Computed values

HSE06 run on In2ScGaAl4O12 (P1) (remark: doubtful: it includes the strain energy of another functional's geometry) finished: formation energy referenced to the Cm phases of InGaAl₂O₆ and InScAl₂O₆ = 8.829 meV/atom